DFT results

Crystal & Case & Theory & Remark & Harmonic wavenumber of the guest with the glass held still (highest mode) [cm-1] & Harmonic wavenumber of the guest with the glass held still (2nd highest mode) [cm-1] & Harmonic wavenumber of the guest with the glass held still (3rd highest mode) [cm-1] & Harmonic wavenumber of the guest with the glass held still (4th highest mode) [cm-1] & Harmonic wavenumber of the guest with the glass held still (5th highest mode) [cm-1] & Harmonic wavenumber of the guest with the glass held still (6th highest mode) [cm-1] \\
\hline
amorphous SiO2 & one CH4 molecule, at one cell's lowest site, centred 3.51 Å from the nearest atom of the undisturbed glass, closest contact H to O 2.87 Å, at rest & r2SCAN+rVV10 & a learned potential made the glass & 3130 & 3120 & 3120 & 3000 & 1540 & 1540 \\